DFT results

HSE06-D3(BJ)//r²SCAN+rVV10 run on low quartz SiO2(10-10) with 7.6 vicinal silanols per square nanometre, etch step (*O)SiF3 + HF(g) + H2O(g) → *OH + H2O(g) + SiF4(g) (HF breaking the last Si-O back bond, with H2O as the proton's relay; once the site has reacted with 2 HF), 1.31 nm² supercell (remark: not checked against measurements) finished: energy of co-adsorption of both molecules prior to reaction (exothermic negative) = -1.26 eV, overall reaction energy (isolated reactants to isolated products) = -0.16 eV, ΔE_r for the most favorable site identified (isolated reactants → isolated products) = -0.24 eV, ΔE (separated reactants → adsorbed products) = -0.70 eV, ΔE_des for removal of both gas-phase products = 0.54 eV